Computed values

When the (100) facet of MoIr₈ (I4/mmm, tetragonal) (thickness t = 16.3 Å) is calculated with vdW-DF (remark: doubtful: it includes the strain energy of another functional's geometry), the specific surface energy is 2.93 J m⁻².
We ran HSE06 on the (010) facet of InBi (indium monobismuthide) (Pmmn, orthorhombic) (thickness t = 14.1 Å) (remark: doubtful: it includes the strain energy of another functional's geometry) and found that its specific surface energy is 0.40 J m⁻².
When the (100) surface of Fr2MoOCl5 (I4mm) (14.5 Å film) is calculated with r2SCAN, the specific surface energy is 0.11 J m⁻².
We ran HISS+SOC on the (110) facet of RuNi₂Ga₃ (P4/mmm, tetragonal) (thickness t = 8.5 Å) (remark: doubtful: it includes the strain energy of another functional's geometry) and found that its specific surface energy is 1.61 J m⁻².
We ran r2SCAN+rVV10 on the (110) surface of TiMo2Al (F-43m) (6.6 Å film) and found that its specific surface energy is 2.54 J m⁻².
We ran SOGGA on the (001) facet of Lu₂Te₃ (lutetium sesquitelluride) (Fddd, orthorhombic) (thickness t = 6.3 Å) (remark: doubtful: it includes the strain energy of another functional's geometry) and found that its specific surface energy is 0.48 J m⁻².
We ran HSE06 on the (010) facet of Hf₃TaNb₂C₆ (C2/m, monoclinic) (thickness t = 4.8 Å) (remark: doubtful: it includes the strain energy of another functional's geometry) and found that its specific surface energy is 3.77 J m⁻².
When the (10-10) surface of MgCu2 (P63/mmc) (12.8 Å film) is calculated with HSE06 (remark: doubtful: it includes the strain energy of another functional's geometry), the specific surface energy is 1.17 J m⁻².
When the (110) facet of SrZrPt₂ (P4/mmm, tetragonal) (thickness t = 12.0 Å) is calculated with r2SCAN+SOC (remark: doubtful: it includes the strain energy of another functional's geometry), the specific surface energy is 0.95 J m⁻².
We ran PET-MAD-S 1.6 (machine-learned potential) on the (100) facet of RhPt₅ (Cmmm, orthorhombic) (thickness t = 9.7 Å) and found that its specific surface energy is 2.06 J m⁻².
We ran PBEsol on the (101̄0) facet of Mo₂PtC (P3̄m1, trigonal) (thickness t = 10.0 Å) and found that its specific surface energy is 2.31 J m⁻².
We ran PBEsol on the (110) facet of MnNi₂Zn (Fm3̄m, cubic) (thickness t = 6.0 Å) and found that its specific surface energy is 2.01 J m⁻².